First-principles data

Within r²SCAN, RbCaRu2O8 (space group P-3m1) is found to have a states at the Fermi level of 0.71 per eV per atom.
Within r²SCAN, Zn4Ga (space group R-3m) is found to have a states at the Fermi level of 0.29 per eV per atom.
Within r²SCAN, CoZn13 (space group C2/m) is found to have a states at the Fermi level of 0.18 per eV per atom.
γ-CuTi-type ZrAg was studied in r²SCAN, where its states at the Fermi level equals 0.55 per eV per atom.
trigonal Ta2C (space group P-31m) was studied in r²SCAN, where its states at the Fermi level equals 0.32 per eV per atom.
Within r²SCAN, rhombohedral Y2Mn5Co12 (space group R-3m) is found to have a states at the Fermi level of 0.42 per eV per atom.
Within r²SCAN, cubic FeH3 (space group Pm-3m) is found to have a states at the Fermi level of 0.30 per eV per atom.
tetragonal ThNi2Sn2 (space group P4/nmm) was studied in r²SCAN, where its states at the Fermi level equals 0.45 per eV per atom.
Within r2SCAN+rVV10, Ni5SnS2 (space group I4/mmm) is found to have a states at the Fermi level of 0.41 per eV per atom.
hexagonal Hf3CoCu2Al3 (space group P-62m) was studied in r²SCAN, where its states at the Fermi level equals 0.58 per eV per atom.
Hf2TiAlC (space group P4/mmm) was studied in r²SCAN, where its states at the Fermi level equals 0.57 per eV per atom.
Cu7Ag (space group I4/mmm) was studied in r²SCAN, where its states at the Fermi level equals 0.27 per eV per atom.
Within r²SCAN, Mg2Ir3PdSn4 (space group P-4m2) is found to have a states at the Fermi level of 0.39 per eV per atom.
orthorhombic Rh3Pt3B2 (space group Cmcm) was studied in r²SCAN, where its states at the Fermi level equals 0.65 per eV per atom.
La5ZnGa2 (space group I4/mcm) was studied in r²SCAN, where its states at the Fermi level equals 0.91 per eV per atom.
Within r²SCAN, hexagonal Ca5Rh3 (space group P63/mcm) is found to have a states at the Fermi level of 0.44 per eV per atom.
Within r²SCAN, Sc2Ni3IrSn4 (space group P-4m2) is found to have a states at the Fermi level of 0.50 per eV per atom.
Within r²SCAN, rhombohedral La2PtAl6Ge4 (space group R-3m) is found to have a states at the Fermi level of 0.23 per eV per atom.
Within r2SCAN+rVV10, tetragonal Ca4Pd3Sb8 (space group P-4m2) is found to have a states at the Fermi level of 0.51 per eV per atom.
orthorhombic YCo2SnC (space group Cmcm) was studied in r²SCAN, where its states at the Fermi level equals 0.45 per eV per atom.
hexagonal Zr3Rh2Au3 (space group P-62m) was studied in r²SCAN, where its states at the Fermi level equals 0.59 per eV per atom.
Within r²SCAN, monoclinic Sc8Ni2Au (space group C2/m) is found to have a states at the Fermi level of 0.77 per eV per atom.
Within r²SCAN, tetragonal NbWNi14 (space group P4/mmm) is found to have a states at the Fermi level of 0.94 per eV per atom.
Within r²SCAN, Pd4Ge3Si (space group Pm) is found to have a states at the Fermi level of 0.25 per eV per atom.